Simulation summary

Se_Si at the a-Ti₀.₅₀Si₀.₅₀/Si contact (plane 2, site 1, 4 Si neighbours, sample 19); r²SCAN; dopant-induced volume change ΔV: 12.1 Å3; energy change remaining after removal of the dopant: 0.00013 eV; absolute residual volume change after dopant removal: 0.064 Å3
arsenic incorporated in the film on the silicon site surrounded by 7 titanium and 1 silicon atoms (site 5) in sample 4 of silicon contacted with amorphous Ti₀.₅₀Si₀.₅₀; r²SCAN; dopant-induced volume change ΔV: 0.0253 Å3; energy change remaining after removal of the dopant: 0.00061 eV; absolute residual volume change after dopant removal: 0.053 Å3
S in a void on the film side of the a-Ti₀.₅₀Si₀.₅₀/Si interface (wide sample 4, site 1, coordinated by 1 Ti and 5 Si); r²SCAN; dopant-induced volume change ΔV: 5.47 Å3; energy change remaining after removal of the dopant: 0.00089 eV; absolute residual volume change after dopant removal: 0.33 Å3
substitutional As on Si site 6, coordinated by 2 Ti, 2 Ge and 1 Si, in the amorphous layer at the Ti₀.₅₀(Si,Ge)0.50/Si₀.₅Ge₀.₅ interface (wide sample 6); r²SCAN; dopant-induced volume change ΔV: 3.73 Å3; energy change remaining after removal of the dopant: 0.0020 eV; absolute residual volume change after dopant removal: 0.30 Å3
amorphous Ti₀.₅₀(Si,Ge)0.50 contact to Si₀.₅Ge₀.₅ with Ge replaced by S at film site 3 (neighbouring atoms 4 Ti and 3 Si, wide sample 3); r²SCAN; dopant-induced volume change ΔV: 5.28 Å3; energy change remaining after removal of the dopant: 0.24 eV; absolute residual volume change after dopant removal: 1.1 Å3